According to r²SCAN, V_O–H complex near the a-HfO2/a-SiO2 interface (a-HfO2 side of interface 1, d = 5.5 Å) (remark: one site in one model; a lower structure may be missing; not checked against measurements) has a binding energy (positive if bound) relative to interstitial H 3.8 Å into the amorphous HfO2, Fermi level at mid-gap of amorphous HfO2 of 0.19 eV.